{"compound": "HgAlBSnO6", "space_group": "R3, #146", "method": "hybrid DFT (HSE06)", "remark": "doubtful: the cell and its end members may not have kept one structure", "energy of mixing from HgB2SnO6 and HgAl2SnO6 in the R-3 structure [meV/atom]": 154.2}